Simulation summary

Formula  Symmetry  Method  Remark  Result
Fe1 K1 Mn2 S4  P2/c  DFT-r2SCAN  -  largest atomic moment 3.96 μB; magnetisation 0.00 T; lead of parallel spins over the best other order -377 meV per magnetic atom
Bi1 Sm2  Pnma  DFT-r2SCAN  4f moments left out  largest atomic moment 0.33 μB; magnetisation 0.13 T; size of the spin polarisation at Fermi level 45 %; lead of parallel spins over the best other order 20 meV per magnetic atom
Sr2CuO2F2  I4/mmm  DFT-r2SCAN  -  largest atomic moment 0.47 μB; magnetisation 0.00 T; lead of parallel spins over the best other order -33 meV per magnetic atom
Cu1 Fe2 O6 Ti1  P1  r2SCAN+U  -  largest atomic moment 3.92 μB; magnetisation 1.02 T; lead of parallel spins over the best other order -52 meV per magnetic atom